Crystal  Case  Functional  Remark  Log10 of the uptake rate on Ru(0001) over that on methylated SiO2 (150 °C)  Log10 of the uptake rate on Ru(0001) over that on methylated SiO2 (250 °C)  Log10 of the uptake rate on Ru(0001) over that on methylated SiO2 (350 °C)
bare Ru(0001) versus amorphous SiO2 with 4.1 Si-CH3 per nm²  initial uptake of tricarbonyl(trimethylenemethane)ruthenium after the inhibitor aniline (100 Pa; a full layer wherever it stays), precursor partial pressure 10 Pa  transition-state theory on rev-vdW-DF2//r2SCAN+rVV10 (no better than guessing on published processes)  this method missed its lab check on sticking probabilities; first steps on ideal surfaces, not a film's selectivity; one patch of a glass that a learned potential made; the slab may have a lower form; this approach missed its lab check on selectivity; uptake on Ru(0001) may be too high; uptake on methylated SiO2 is rough  19.4  16.1  13.8